DFT results

## Cu (Fm-3m, No. 225), atomic Se adsorbate on the (111)-oriented surface, unreconstructed vicinal (332), close-packed B-type steps (triangular microfacet), terrace width 11.7 Å, one Se per 7.6 Å of step length, Se in an fcc site at the step, bound to 2 step-edge and 1 terrace Cu
PBEsol results
vertical distance above the unrelaxed step edge: 1.69 Å
lateral position relative to the bulk-terminated step edge (lower-terrace side positive): -0.68 Å
minimum Se-Cu distance: 2.31 Å